1. Bi8Ga14TiRuO36 (space group No. 3): r²SCANh computed VBM–CBM gap 1.72 eV